Formula & Space group & Functional & Formation energy [eV per atom] \\
\hline
Pb$_4$SSe$_3$ & C2/m, monoclinic & DFT (PBEsol) & -0.54 \\